Computed values

Cu2InGaO4 [P-3m1], (10-10) surface, 10.9 Å film
functional: DFT-PBEsol
mean distance to the nearest neighbour: 1.887 Å
distance between the film's outermost nuclei: 10.45 Å
shortest distance between two atoms: 1.825 Å

ZrSSe [P3̄m1, #164], nanosheet, layer number N = 1
functional: PBE+D3(BJ)
mean distance to the nearest neighbour: 2.604 Å
height between the outermost atoms: 3.050 Å
lattice constant a: 3.702 Å